{"formula": "CdNi4Sb", "sg": "C2/m, No. 12", "xc": "PBEsol", "bulk modulus B0 [GPa]": 165}